{"compound": "monoclinic KGeF₂Cl", "space_group": "P2₁/m, no. 11", "method": "HSE06", "formation energy [eV per atom]": -2.15}